Si_N(inner) in freestanding 1L WSi2N4 / r2SCAN+rVV10+SOC (remark: the same atoms are lower as another defect; such values missed their lab check) / (0/-) thermodynamic transition level above the valence band edge 0.48 eV / (0/-) thermodynamic transition level below the conduction band edge 1.75 eV / ε(0/-1) vs. vacuum -4.73 eV
NH2/NH3-terminated AlN(0001), with NH2 on 3/4 and NH3 on 1/4 of the topmost Al atoms, bis(acetylacetonato)dicarbonylruthenium adsorbed, 1.00 nm² supercell, gas pressure 10 Pa / transition-state theory on ωB97M-V//r2SCAN+rVV10 (remark: not checked against measurements; crowded by its periodic images; the polar slab has an unscreened field) / common logarithm of the fraction of sites occupied by the intact molecule at equilibrium at 250 °C, disregarding reactions -8.2
beta-Si3N4 [P63/m], B on Si's site next to interstitial H, charge -1, spin 1/2, about C1 symmetry, nucleus: N with 1 B at 1.62 Å and 2 Si at 1.73 Å, 2.35 Å from the atom with the most spin / HSE06 (remark: this charge is never the stable one) / ¹⁴N A-tensor eigenvalue of smallest magnitude 2.87 MHz / principal component of A(¹⁴N) with the second-largest magnitude 2.91 MHz / ¹⁴N hyperfine A-tensor eigenvalue with the largest absolute value 14.9 MHz / core-polarization contribution to the ¹⁴N isotropic hyperfine coupling constant -3.78 MHz
amorphous MoO3 with 4.1 OH/nm² (model of the native oxide on Mo), reaction OH* + AcOH → OAc* + H2O (AcOH = acetic acid), 1.46 nm² supercell, gas pressure 10 Pa / transition-state theory on ωB97M-V//r2SCAN+rVV10 (remark: not checked against measurements; one patch of a glass that a learned potential made) / Arrhenius desorption energy E_des of the gaseous product, T = 250 °C 0.43 eV / log10 of the desorption rate constant of the gaseous product in s⁻¹ at 250 °C 12.5